Simulation summary

Compound	Space group	Case	Functional	Mean electron effective mass [m_e]
cubic aluminum phosphide	-	(001) in-plane biaxial strain of +1.6%, no out-of-plane cell relaxation	DFT-LDA	0.34
ZnGeO2	P4mm, No. 99	-	LAK	0.61